Calculated properties

1. Al3GaGe4Se4 (C2/m): DFT-LDA formation energy -0.44 eV/atom